| formula | space group | theory | remark | result | lab value |
|---|---|---|---|---|---|
| SeS₂ | C2 | r²SCAN+rVV10 and r²SCAN | - | C11 15.2 GPa; C12 7.7 GPa; C13 13.8 GPa; C22 17.1 GPa; C23 17.0 GPa; C33 108 GPa | - |
| Rb₃Mo₂Br₉ | P6₃/mmc | r²SCAN+U+rVV10 and HSE06 | - | highest polar LO phonon frequency 260 cm-1 | - |
| KSb(PO₄)₂ | R3̄ | r2SCAN | - | theoretical direct band gap with SOC 4.23 eV | - |
| RbCON₄H | P1̄ | HSE06 | - | high-frequency relative permittivity 2.36; RI 1.54; double refraction 0.223; sub-bandgap reflectance 0.045; optical polarizability 8.33 Å³ per formula unit | - |
| Sr(OH)Br | C2/m | r2SCAN | - | average on-site force constant of Sr 106 N/m; average on-site force constant of O 344 N/m; average on-site force constant of H 280 N/m; average on-site force constant of Br 39 N/m | - |
| Ho₅Tl₃ | P6₃/mcm | r2SCAN | has imaginary modes; without LO-TO splitting | ω_max(Γ) 137 cm-1 | - |
| Zr₂Pd₂InSb | I4̄2d | HSE06 + SOC | - | Seebeck coefficient S of the undoped material at 300 K -390 μV K⁻¹; Seebeck coefficient S of the undoped material at 600 K -232 μV K⁻¹; Seebeck coefficient S of the undoped material at 900 K -185 μV K⁻¹ | - |
| α-SrSiO₃ | - | r2SCAN | - | average static dielectric constant 7.2; mean polar optical phonon energy 54 meV; ⟨ħω_ph⟩ 54 meV | static permittivity 7 (approximate value) |